Computed values

Compound, Case, Method, Remark, Result
amorphous In-Ga-Zn oxide (In:Ga:Zn = 2:3:1), "O atom (bonded to 2 In and 1 Ga; to 1 In, 1 Ga and 1 Zn without the defect; 3.46 Å from the defect) at interstitial H (charge +1; as a hydroxyl; nearest metals Zn at 2.5 Å, Ga at 2.6 Å, In at 2.6 Å, In at 2.7 Å and In at 2.7 Å)", LAK on r²SCAN geometries, such values missed their lab check; a learned potential made the glass, ¹⁷O quadrupole coupling C_Q (eQV_zz/h) 3.01 MHz
amorphous indium zinc oxide with an atomic In:Zn ratio of 1:5, "O atom (bonded to 1 In and 3 Zn; 2.84 Å from the defect) at interstitial H (charge -1; as a hydroxyl; nearest metals Zn at 2.3 Å, Zn at 2.3 Å, Zn at 2.6 Å, In at 2.6 Å and In at 2.6 Å)", r2SCAN, "such values missed their lab check; a learned potential made the glass; metals trap two of the electrons, and in HSE06 such forms are almost never as stable as charge +1", ¹⁷O quadrupole coupling C_Q (eQV_zz/h) -2.85 MHz; ηQ 0.36
amorphous In-Ga-Zn oxide (In:Ga:Zn = 1:2:1), "O atom (bonded to 1 In, 1 Ga and 1 Zn; 2.85 Å from the defect) at interstitial H (charge -1; as H on metal; nearest metals Ga at 1.6 Å, In at 2.1 Å, Zn at 2.9 Å, Zn at 3.4 Å and Zn at 3.4 Å)", r2SCAN, such values missed their lab check; a learned potential made the glass; usually not the lowest form at this charge; includes a lasting rearrangement of the glass, ¹⁷O quadrupole coupling C_Q (eQV_zz/h) 5.11 MHz; ηQ 0.54
amorphous In-Ga oxide (In:Ga = 2:1), "O atom (bonded to 1 In and 2 Ga at 1.87 to 2.17 Å), defect-free, quenched sample 5", HSE06 on r²SCAN geometries, such values missed their lab check; a learned potential made the glass, ¹⁷O quadrupole coupling C_Q (eQV_zz/h) 5.41 MHz
amorphous Ga-Zn oxide (Ga:Zn = 1:1), "O atom (bonded to 1 Ga and 2 Zn; 3.68 Å from the defect) at an O vacancy (charge 0; the missing O was bonded to 3 Ga; nearest metals Ga at 1.6 Å, Ga at 1.7 Å, Ga at 2.4 Å, Zn at 3.0 Å and Zn at 3.4 Å)", r2SCAN, such values missed their lab check; a learned potential made the glass, ¹⁷O quadrupole coupling C_Q (eQV_zz/h) -4.35 MHz; ηQ 0.56
amorphous gallium zinc oxide with an atomic Ga:Zn ratio of 1:5, "O atom (bonded to 1 Ga and 2 Zn; to 2 Ga and 2 Zn without the defect; 2.26 Å from the defect) at an O vacancy holding one H (charge +1; as H on metal; the missing O was bonded to 1 Ga and 3 Zn; nearest metals Zn at 1.9 Å, Ga at 2.0 Å, Zn at 2.0 Å, Zn at 2.4 Å and Zn at 3.1 Å)", LAK on r²SCAN geometries, such values missed their lab check; a learned potential made the glass, ¹⁷O quadrupole coupling C_Q (eQV_zz/h) 3.55 MHz
amorphous In-Ga oxide (In:Ga = 1:2), "O atom (bonded to 2 In and 1 Ga; 3.38 Å from the defect) at an O vacancy holding two H (charge +2; as one H on metal and a hydroxyl; the missing O was bonded to 2 In and 1 Ga; nearest metals Ga at 1.9 Å, In at 2.3 Å, In at 2.4 Å, In at 3.4 Å and Ga at 3.5 Å)", LAK on r²SCAN geometries, such values missed their lab check; a learned potential made the glass; includes a lasting rearrangement of the glass, ¹⁷O quadrupole coupling C_Q (eQV_zz/h) 6.03 MHz
amorphous In-Ga-Zn-O (In:Ga:Zn = 3:2:1), "O atom (bonded to 3 In and 1 Ga; 2.95 Å from the defect) at an O vacancy holding one H (charge -1; as H on metal; the missing O was bonded to 2 In and 1 Ga; nearest metals Ga at 1.7 Å, In at 1.8 Å, In at 2.2 Å, Ga at 3.1 Å and Ga at 3.4 Å)", r2SCAN, "such values missed their lab check; a learned potential made the glass; it may ionize in a larger cell; metals trap two of the electrons, and in HSE06 such forms are almost never as stable as charge +1", ¹⁷O quadrupole coupling C_Q (eQV_zz/h) 3.51 MHz; ηQ 0.34
amorphous indium zinc oxide with an atomic In:Zn ratio of 1:2, "O atom (bonded to 3 In and 1 Zn; 2.96 Å from the defect) at an O vacancy holding one H (charge -1; as H on metal; the missing O was bonded to 3 In and 1 Zn; nearest metals In at 2.2 Å, In at 2.2 Å, Zn at 2.3 Å, In at 2.3 Å and In at 3.1 Å)", r2SCAN, "such values missed their lab check; a learned potential made the glass; it may ionize in a larger cell; metals trap two of the electrons, and in HSE06 such forms are almost never as stable as charge +1", ¹⁷O quadrupole coupling C_Q (eQV_zz/h) 1.85 MHz; ηQ 0.45
amorphous Ga-Zn oxide (Ga:Zn = 5:1), "O atom (bonded to 3 Ga at 1.79 to 1.93 Å), defect-free, quenched sample 6", HSE06 on r²SCAN geometries, such values missed their lab check; a learned potential made the glass, ¹⁷O quadrupole coupling C_Q (eQV_zz/h) 4.77 MHz
amorphous In-Ga oxide (In:Ga = 1:5), "O atom (bonded to 1 In and 2 Ga; 2.80 Å from the defect) at interstitial H (charge -1; as H on metal; nearest metals Ga at 1.6 Å, Ga at 2.9 Å, In at 3.4 Å, In at 3.4 Å and Ga at 3.5 Å)", HSE06 on r²SCAN geometries, such values missed their lab check; a learned potential made the glass; usually not the lowest form at this charge, ¹⁷O quadrupole coupling C_Q (eQV_zz/h) 5.72 MHz
amorphous In-Ga-Zn-O (In:Ga:Zn = 1:4:1), "O atom (bonded to 1 In and 2 Ga; 2.00 Å from the defect) at an O vacancy (charge +2; the missing O was bonded to 3 Ga; nearest metals Ga at 1.7 Å, Ga at 2.3 Å, Ga at 2.3 Å, Ga at 3.4 Å and Ga at 3.6 Å)", r2SCAN, such values missed their lab check; a learned potential made the glass, ¹⁷O quadrupole coupling C_Q (eQV_zz/h) 6.44 MHz; ηQ 0.25
amorphous indium zinc oxide with an atomic In:Zn ratio of 1:3, "O atom (bonded to 4 Zn; 3.16 Å from the defect) at an O vacancy holding one H (charge -1; as H on metal; the missing O was bonded to 2 In and 1 Zn; nearest metals Zn at 1.9 Å, In at 2.1 Å, In at 2.2 Å, Zn at 2.6 Å and Zn at 2.9 Å)", r2SCAN, "such values missed their lab check; a learned potential made the glass; it may ionize in a larger cell; metals trap two of the electrons, and in HSE06 such forms are almost never as stable as charge +1; the sign means little, as η is near 1", ¹⁷O quadrupole coupling C_Q (eQV_zz/h) 1.98 MHz; ηQ 0.93
amorphous In-Ga-Zn oxide (In:Ga:Zn = 5:1:3), "O atom (bonded to 2 In and 2 Zn at 1.99 to 2.28 Å), defect-free, quenched sample 5", HSE06 on r²SCAN geometries, such values missed their lab check; a learned potential made the glass, ¹⁷O quadrupole coupling C_Q (eQV_zz/h) -1.63 MHz
amorphous In-Ga-Zn-O (In:Ga:Zn = 2:1:2), "O atom (bonded to 1 In and 2 Zn; 2.87 Å from the defect) at interstitial H (charge +1; as a hydroxyl; nearest metals Zn at 2.3 Å, Ga at 2.5 Å, Zn at 2.5 Å, In at 2.7 Å and Ga at 2.9 Å)", HSE06 on r²SCAN geometries, such values missed their lab check; a learned potential made the glass, ¹⁷O quadrupole coupling C_Q (eQV_zz/h) 5.97 MHz
amorphous In-Ga-Zn-O (In:Ga:Zn = 3:1:2), "O atom (bonded to 2 In and 1 Ga; 3.81 Å from the defect) at interstitial H (charge -1; as a hydroxyl; nearest metals Ga at 2.4 Å, Ga at 2.5 Å, In at 2.6 Å, In at 2.7 Å and Zn at 3.2 Å)", LAK on r²SCAN geometries, "such values missed their lab check; a learned potential made the glass; it may ionize in a larger cell; metals trap two of the electrons, and in HSE06 such forms are almost never as stable as charge +1", ¹⁷O quadrupole coupling C_Q (eQV_zz/h) 3.71 MHz